| Compound | Space group | Case | Functional | Remark | Result |
|---|---|---|---|---|---|
| GaN (gallium nitride) | - | Co on the Ga site, charge state +2, free-carrier scattering neglected, defect concentration 1 × 10²⁰ cm⁻³ | r2SCAN + T-matrix and Boltzmann transport | this method missed its lab check on dopants that give free carriers; the defect's scattering is probably a little low; the change in the bonds probably reaches beyond the atoms calculated | average defect scattering rate of 1 THz phonons from the force-constant difference alone 0.0073 ns⁻¹; average defect scattering rate of 1.5 THz phonons from the force-constant difference alone 0.048 ns⁻¹; average defect scattering rate of 2 THz phonons from the force-constant difference alone 0.20 ns⁻¹; average defect scattering rate of 3 THz phonons from the force-constant difference alone 1.8 ns⁻¹; average defect scattering rate of 4 THz phonons from the force-constant difference alone 11 ns⁻¹; average defect scattering rate of 6 THz phonons from the force-constant difference alone 48 ns⁻¹ |
| MgO (magnesium oxide) | - | As on the Mg site, 1 × 10²⁰ cm⁻³ neutral defects, each with 1 unpaired spin | PBEsol (partly with r2SCAN force constants) + T-matrix and Boltzmann transport | the same calculation in r2SCAN missed its lab check; leaves out scattering by the defect's spin or reorientation | average defect scattering rate of 2 THz phonons from the force-constant difference alone 1.6 ns⁻¹; average defect scattering rate of 3 THz phonons from the force-constant difference alone 9.5 ns⁻¹; average defect scattering rate of 4 THz phonons from the force-constant difference alone 35 ns⁻¹; average defect scattering rate of 6 THz phonons from the force-constant difference alone 160 ns⁻¹; average defect scattering rate of 8 THz phonons from the force-constant difference alone 110 ns⁻¹; average defect scattering rate of 12 THz phonons from the force-constant difference alone 160 ns⁻¹ |
| cubic BAs | F-43m | interstitial Cl, charge +1, no free-carrier scattering, 1e20 defects/cm³ | PBEsol (partly with r2SCAN force constants) + T-matrix and Boltzmann transport | the same calculation in r2SCAN missed its lab check on dopants that give free carriers; from a small supercell, whose images affect the defect strongly; rough, as an atom is too loosely held to be harmonic | average defect scattering rate of 1.5 THz phonons from the force-constant difference alone 0.45 ns⁻¹; average defect scattering rate of 2 THz phonons from the force-constant difference alone 2.8 ns⁻¹; average defect scattering rate of 3 THz phonons from the force-constant difference alone 77 ns⁻¹; average defect scattering rate of 4 THz phonons from the force-constant difference alone 54 ns⁻¹; average defect scattering rate of 6 THz phonons from the force-constant difference alone 60 ns⁻¹; average defect scattering rate of 8 THz phonons from the force-constant difference alone 72 ns⁻¹ |
| zinc-blende GeSi | F-43m, no. 216 | Pt at an interstitial site, ordered structure, neutral charge state, defect concentration 1×10²⁰ cm⁻³ | r2SCAN + T-matrix and Boltzmann transport | this method missed its lab check; the real, disordered material conducts heat much less well; rough, as an atom is too loosely held to be harmonic | average defect scattering rate of 0.5 THz phonons from the force-constant difference alone 0.0064 ns⁻¹; average defect scattering rate of 1 THz phonons from the force-constant difference alone 0.11 ns⁻¹; average defect scattering rate of 1.5 THz phonons from the force-constant difference alone 0.80 ns⁻¹; average defect scattering rate of 2 THz phonons from the force-constant difference alone 11 ns⁻¹; average defect scattering rate of 3 THz phonons from the force-constant difference alone 90 ns⁻¹; average defect scattering rate of 4 THz phonons from the force-constant difference alone 110 ns⁻¹ |
| AlN (aluminum nitride) | - | Fe at an interstitial site, net charge +3, 1 unpaired e⁻, 1E20 defects/cc, free-carrier scattering omitted | PBEsol (partly with r2SCAN force constants) + T-matrix and Boltzmann transport | the same calculation in r2SCAN missed its lab check on dopants that give free carriers; the defect's scattering is probably a little low; leaves out scattering by the defect's spin or reorientation | average defect scattering rate of 2 THz phonons from the force-constant difference alone 0.29 ns⁻¹; average defect scattering rate of 3 THz phonons from the force-constant difference alone 1.8 ns⁻¹; average defect scattering rate of 4 THz phonons from the force-constant difference alone 7.8 ns⁻¹; average defect scattering rate of 6 THz phonons from the force-constant difference alone 110 ns⁻¹; average defect scattering rate of 8 THz phonons from the force-constant difference alone 140 ns⁻¹; average defect scattering rate of 12 THz phonons from the force-constant difference alone 220 ns⁻¹ |
| wurtzite ZnO | P63mc | N on O's site, charge +1, 2 unpaired electrons, no free-carrier scattering, 1e20 defects/cm³ | HSE06 (partly with r2SCAN force constants) + T-matrix and Boltzmann transport | the same calculation in r2SCAN missed its lab check on dopants that give free carriers; the defect's scattering is probably a little low; leaves out scattering by the defect's spin or reorientation; from a small supercell, whose images affect the defect strongly; the longest shear waves are probably too slow | average defect scattering rate of 0.5 THz phonons from the force-constant difference alone 0.64 ns⁻¹; average defect scattering rate of 1 THz phonons from the force-constant difference alone 13 ns⁻¹ |
| 4H-silicon carbide | - | Ga on the C site, 4H, 1×10²⁰ cm⁻³ neutral defects on hexagonal carbon sites, each with 1 unpaired electron | PBEsol (partly with r2SCAN force constants) + T-matrix and Boltzmann transport | the same calculation in r2SCAN missed its lab check; leaves out scattering by the defect's spin or reorientation; rough, as its electronic state depends on the k-points; sensitive to a small gap between the defect's levels | average defect scattering rate of 2 THz phonons from the force-constant difference alone 1.7 ns⁻¹; average defect scattering rate of 3 THz phonons from the force-constant difference alone 11 ns⁻¹; average defect scattering rate of 4 THz phonons from the force-constant difference alone 50 ns⁻¹; average defect scattering rate of 6 THz phonons from the force-constant difference alone 200 ns⁻¹; average defect scattering rate of 8 THz phonons from the force-constant difference alone 210 ns⁻¹; average defect scattering rate of 12 THz phonons from the force-constant difference alone 120 ns⁻¹ |
| monoclinic gallium oxide | - | C on the O site, threefold-coordinated O site with two tetrahedral Ga neighbors, charge state -1, 1 unpaired electron, no free-carrier scattering, 1×10²⁰ defects/cm³ | HSE06 (partly with r2SCAN force constants) + T-matrix and Boltzmann transport | the same calculation in r2SCAN missed its lab check on dopants that give free carriers; the defect's scattering is probably a little low; leaves out scattering by the defect's spin or reorientation | average defect scattering rate of 1.5 THz phonons from the force-constant difference alone 0.41 ns⁻¹; average defect scattering rate of 2 THz phonons from the force-constant difference alone 2.0 ns⁻¹; average defect scattering rate of 3 THz phonons from the force-constant difference alone 19 ns⁻¹; average defect scattering rate of 4 THz phonons from the force-constant difference alone 45 ns⁻¹; average defect scattering rate of 6 THz phonons from the force-constant difference alone 41 ns⁻¹ |